Task: estimate the rev-vdW-DF2 result for a 2D sheet of PbAt2 (two monolayers stacked with a 180° twist, astatine above deeper-lying astatine).
Answer: valence band maximum below the vacuum level 5.94 eV